Formula; Space group; System; Theory; WF [eV]
Tb2MoSi2; C2/m; (20-1) surface; DFT (r2SCAN); 2.79
A15 V3Sb; Pm-3n; (111) surface plane; DFT-PBEsol; 4.06
Er5Pd2Cu2; I4/mmm; (110) surface; DFT (r2SCAN); 3.24
Ca2NiSi3; Fddd; (112) surface, no spin; DFT (r2SCAN); 3.77
Ba4MnCu4Al; P2/m; (001) surface plane; r2SCAN+rVV10; 2.66
ZrGaAlGe; I-4m2; (112) surface plane; DFT (r2SCAN); 4.34
CsAu4Sb12; Im-3; (100) surface plane; DFT (r2SCAN); 4.18
TiGeSb; P4/nmm; (112) surface; DFT (r2SCAN); 4.53
LaNiGa7; Cmcm; (021) surface plane, no spin; DFT (r2SCAN); 3.54
Ag3F4; R-3m; (0001) surface plane; r2SCAN+rVV10; 6.84
Ho3Er3Ta4B20; Cmmm; (011) surface; r2SCAN+rVV10; 3.82
Lu2PtSi3; P6/mmm; (20-21) surface plane; DFT (r2SCAN); 4.05
Cs2Sc6S9; P-31m; (0001) surface plane; r2SCAN+rVV10; 1.55
CsTa2WS6; P6_3/mcm; (0001) surface plane; DFT (r2SCAN); 1.73
Ti2AuN; Cmcm; (170) surface plane; DFT (r2SCAN); 3.84
θ-copper dialuminide; -; (211) surface plane; DFT-PBEsol; 4.23